Simulation summary

When Cr<sub>2</sub>MnFe (Pmmm) is calculated with r2SCAN, the mean Bader basin volume (Cr) is 11.9 Å³, the mean Bader basin volume (Mn) is 12.1 Å³ and the mean Bader basin volume (Fe) is 13.5 Å³. When Na<sub>4</sub>LiV<sub>3</sub>O<sub>8</sub> (C2/m) is calculated with r²SCAN+U shifted to the HSE06 gap, the calculated onset above band gap is 0.11 eV, the onset of direct absorption at 10 per μm is 2.34 eV, the direct absorption at 589 nm is 0.00 per μm and the efficiency of an ideal solar cell 0.5 μm thick by direct absorption is 16.3 %. When Ba<sub>3</sub>AlP<sub>3</sub> (Pnma) is calculated with r²SCAN+rVV10, the energy above hull is 39 meV/atom, the cohesive energy is 4.22 eV/atom and the density is 4.24 g/cm³. When Rb<sub>3</sub>NaU<sub>3</sub>S<sub>8</sub> (R-3m) is calculated with HSE06, the calculated band gap is 2.37 eV.